DFT results

According to DFT (r2SCAN), Li7O3 (Pmmn) has a density of 1.69 g/cm³, an energy above competing phases of 12 meV/atom, a cohesive energy of 3.73 eV/atom and a states at Fermi level of 0.05 per eV per atom.
According to DFT (r2SCAN), InGaO (P3m1) has a density of 5.99 g/cm³, an energy above competing phases of 322 meV/atom, a cohesive energy of 3.55 eV/atom and a states at Fermi level of 0.10 per eV per atom.